At the r²SCAN+rVV10 level, TaNb<sub>2</sub>Se<sub>6</sub>H<sub>3</sub> (Cm) (remark: doubtful: it includes the strain energy of another functional's geometry) shows an energy of mixing ΔE<sub>mix</sub> (reference states: TaSe<sub>2</sub>H and NbSe<sub>2</sub>H, both in space group R3m) of -0.667 meV/atom.